Crystal & Symmetry & System & Method & Remark & Result \\
\hline
amorphous GaZnO_x (Ga/Zn = 2/1) & - & Ga atom (bonded to 4 O; 3.59 Å from the defect) at an O vacancy (charge 0; the missing O was bonded to 2 Ga and 1 Zn; nearest metals Ga at 1.5 Å, Ga at 1.6 Å, Zn at 3.3 Å, Ga at 3.3 Å and Ga at 3.5 Å) & LAK on r²SCAN geometries & such values missed their lab check; a learned potential made the glass & ⁷¹Ga quadrupolar coupling constant C_Q -15.3 MHz \\
SiC & F-43m & Be on Si's site at the C core of the 90° Shockley partial, Burgers vector 1/6⟨112⟩, line along ⟨110⟩, glide plane (111), core structure: glide set, with the double-period reconstruction, one defect per 12.3 Å of line & HSE06 on r²SCAN geometries & the same calculation in r2SCAN missed its lab check in Si & defect–dislocation interaction energy, attraction counted as positive, Fermi energy 0.55 eV above the valence band edge 1.83 eV; defect–dislocation interaction energy, attraction counted as positive, Fermi energy 2.23 eV above the valence band edge 0.37 eV \\
luzonite-type Ga₃AlAs₄ & - & Ga-site Re, an ordered alloy & HSE06 & spin-orbit coupling matters here, and is left out; less sure for a partly filled d or f shell & (+/0) donor level above the valence band 0.43 eV; (+/0) donor level below the conduction band 1.24 eV \\
SiH₂I₂* → SiH₂I* + I* on the Si-terminated NiSi₂(111) surface with 5.2 CH₂CHCH₂/nm² preadsorbed & - & 1.15 nm² cell & optB88-vdW//rev-vdW-DF2 & the same calculation in rev-vdW-DF2 missed its lab check on clean surfaces' barriers; the surface itself rearranges; the layer has a lower arrangement that the search missed; the barrier may be too high, as the path starts above the reactants' lowest state; the layer rearranges into a higher form than its reference, and a lower one may exist; the search may have missed a lower arrangement of the layer; only an estimate, as no saddle converged & activation energy (Ea) relative to the adsorbed reactant state 1.79 eV; ETS − E(separately adsorbed products) 1.82 eV \\
single oxygen vacancy with an added NH unit near the amorphous ZrO₂/amorphous Al₂O₃ heterointerface & - & 0.1 Å into the amorphous Al2O3 from interface 1 & HSE06 & one site in one model; this method missed its lab check & E(+2/0) − EV, with EV of amorphous ZrO₂ 1.66 eV \\
a-InGaZnO (In:Ga:Zn = 10:1:1) & - & O atom (neighbours Ga at 1.84 Å (which has 4 O), Zn at 1.91 Å (4 O), In at 2.13 Å (5 O), In at 2.51 Å (6 O); 2.54 Å from the defect) at an O vacancy with one H 2.5 Å away (charge -1; as H on metal; the missing O was bonded to 2 In and 1 Ga; the metals nearest to the vacant site are In at 1.4 Å, Ga at 1.6 Å, In at 2.2 Å, In at 3.2 Å and In at 3.5 Å) & r2SCAN & not checked against measurements; a learned potential made the glass; metals trap two of the electrons, and in HSE06 such forms are almost never as stable as charge +1; without the cell's charged background, about 0.2 eV higher per unit of positive charge; with the core hole its sign may differ & initial-state O 1s core-level binding energy shift relative to the O average in the defect-free film -0.04 eV; initial-state O 1s core-level shift (CLS) from the same atom's binding energy in the pristine structure -0.59 eV \\
initially bare Si-Co-Si-trilayer-terminated CoSi₂(111) after adsorption of 8.2 Br per nm² & - & removal of one surface atom as SiBr4(g), 1.10 nm² cell & RPBE//r²SCAN+rVV10 & not checked against measurements; an upper bound & E_rem, lowest value among the sites found, any ligands sourced from the surface 1.04 eV \\
amorphous InGaO_x (In/Ga = 2/1) & - & In atom (bonded to 6 O; 2.78 Å from the defect) at interstitial H (charge -1; as a hydroxyl; nearest metals In at 2.8 Å, In at 2.9 Å, Ga at 2.9 Å, In at 3.0 Å and In at 3.1 Å) & HSE06 on r²SCAN geometries & such values missed their lab check, which had only other elements; a learned potential made the glass; metals trap two of the electrons, and in HSE06 such forms are almost never as stable as charge +1; includes a lasting rearrangement of the glass & C_Q(¹¹⁵In) 324 MHz \\